compound, symmetry, method, density-of-states mass of the electrons [mₑ], "electrons' least distance to the next band, among the states near their edge [eV]", electron mass in the lightest direction [mₑ], electron mass in the heaviest direction [mₑ], electrons' distance to the next band at their edge [eV], density-of-states mass of the holes [mₑ], lab value
2H-MoSe2, P63/mmc, r²SCAN+D4, 3.56, 0.00, 0.62, 1.26, 0.69, 0.91, MoSe2 (P63/mmc): electron mass = 0.8 m_e (monolayer)